DFT results

| Crystal | System | Functional | Remark | Result |
|---|---|---|---|---|
| amorphous SiO2 with one OH group to six Si (modelled as Si36O75H6) | reaction Si-O + H2 → Si-H + H-O of one molecule with one Si-O bond, at one 1.61 Å bond picked as typical, with the attacked Si bonded to 4 O, and the leaving O to 2 Si at an angle of 134° to the bond | r²SCAN on r²SCAN+rVV10 geometries | not checked against measurements; the glass is a bond-switching model | energy of the molecule beside the bond before it reacts (relative to the free gas and the empty glass) -0.01 eV |
| electron-induced ion-pair dissociation of gaseous CF3CO into CO⁺ and CF3⁻ | parent molecule: trifluoroacetyl radical | PBE0-D3(BJ)//ωB97X-D3(BJ) | not checked against measurements | thermochemical threshold energy at 0 K 12.94 eV |
| amorphous indium zinc oxide with an atomic In:Zn ratio of 1:3 | 54 Zn atoms, quenched structure 4, no defects | r2SCAN meta-GGA | such values missed their lab check; a learned potential made the glass | mean size of the quadrupole coupling C_Q of ⁶⁷Zn (over all) 20.7 MHz; mean size of the quadrupole coupling C_Q of ⁶⁷Zn (over the 45 bonded to 4 O) 20.7 MHz; mean size of the quadrupole coupling C_Q of ⁶⁷Zn (over the 8 bonded to 5 O) 17.3 MHz |
| cyclo[CH2CH2CH2CH2CH2] adsorbed on Si-terminated IrSi(011) (axes b < a < c) | - | detailed balance with unit sticking on r²SCAN+rVV10//rev-vdW-DF2 | the same calculation in rev-vdW-DF2 missed its lab check on binding energies | log10 of the desorption rate constant in s⁻¹ (200 °C) 10.3; log10 of the desorption rate constant in s⁻¹ (300 °C) 11.3; log10 of the desorption rate constant in s⁻¹ (400 °C) 11.9 |
| H-terminated Si(111) (one H per surface Si atom) | ordered monolayer of the alkyne C8H6 (Si-H* + R-C≡CH → Si-CH=CHR*, R = phenyl), coverage 3.13 molecules nm⁻², 2 per surface cell | BEEF-vdW on rev-vdW-DF2 geometries | not checked against measurements | reaction energy per molecule (from the uncoated surface and the gas, negative if favourable) -2.17 eV |
| bare (110)-oriented molybdenum surface | surface Mo atom (bonded to 10 Mo, and to Cl of the adsorbate; level with the adsorbate-free surface's top heavy atom; one of 3 alike) beside the adsorbed product of the step SiH2Cl* → SiH2* + Cl* (earlier: SiH2Cl2 dissociates at its bond to Cl), coverage 0.89 × 10¹⁴ cm⁻² | r²SCAN ΔSCF on r²SCAN+rVV10 geometries | its lab check passed, but had no case like this; the product may have lower forms | core-level Mo 3d5/2 binding energy (from the Fermi level, calibrated to one measured line) 227.77 eV; core-level Mo 3d5/2 binding-energy shift (relative to the substrate's own line) -0.12 eV; initial-state part of the Mo 3d5/2 shift (relative to the substrate's own line) 0.02 eV; final-state (screening) part of the Mo 3d5/2 shift (relative to the substrate's own line) -0.14 eV |
| gas-phase dissociative ionization e⁻ + AgCl(CNMe) → AgCl⁺ + CNMe + 2 e⁻ | CNMe: methyl isocyanide | B2GP-PLYP-D3(BJ)//ωB97X-D3(BJ) | not checked against measurements | thermochemical threshold energy at 0 K 11.61 eV |
| β-Si3N4(0001) surface terminated with 6.0 OH nm⁻² and 6.0 NH nm⁻² | reaction N-H* + RuO4 → N-RuO3(OH)*, 1.50 nm² supercell, gas pressure 10 Pa | transition-state theory on rev-vdW-DF2//r²SCAN+rVV10 | this method missed its lab check on sticking probabilities; a lower path may exist; the product can fall back, so it assumes a further step that takes 1 s; the slab has a lower form; with estimated vibrations | log10 of the net rate per site in s⁻¹, ignoring competing reactions (150 °C) -29.9; log10 of the net rate per site in s⁻¹, ignoring competing reactions (250 °C) -26.5; log10 of the net rate per site in s⁻¹, ignoring competing reactions (350 °C) -24.2; log10 of the net rate per site in s⁻¹, ignoring competing reactions (450 °C) -22.5 |
| gas-phase reaction RuO4 + Si(OH)(CH3)(OSiH3)2 → RuO3(OSi(CH3)(OSiH3)2)(OH) | second reactant: a molecular model of a silanol beside a methyl; surface modeled: a low-k organosilicate | ωB97M-V//ωB97X-D3(BJ) | not checked against measurements | activation enthalpy at 298 K (from separated reactants, singlet path) 117.1 kJ/mol |
| 8-formula-unit perovskite CaTiO3 cell containing 1 Al and 1 Ta in place of Ti atoms | lowest arrangement found, stress-free, space group P-1, pseudocubic axes a ≤ b ≤ c, single domain at 0 K and fixed strain | DFT (PBEsol) | the same calculation in r2SCAN+rVV10 missed its lab check; a very soft mode makes the permittivity uncertain along one axis; functionals disagree over twofold along one direction; r2SCAN+rVV10 overestimates undoped CaTiO3's permittivity | mean static permittivity 285; static permittivity along a 199; static permittivity along b 295; static permittivity along c 362 |
| host Hf-O bond close to the interface of an amorphous HfO2 film on amorphous InGa3Zn2O8 | 3.0 Å into the amorphous HfO2 from interface 1, total charge 0, reaction: Hf-O + H2 → Hf-H + H-O | r²SCAN+rVV10 | one path at one site in one model; the reactants have a lower arrangement; not checked against measurements | forward barrier 0.41 eV |
| SnO2(110) (rutile, initially clean) + 4.7 HCl(ads) per nm² | cell area 1.29 nm² | r²SCAN+rVV10 | sensitive to the slab's thickness | mean Bader charge (added Cl bonded to 1 Sn) -0.60 e; mean Cl-Sn bond length (added Cl bonded to 1 Sn) 2.397 Å |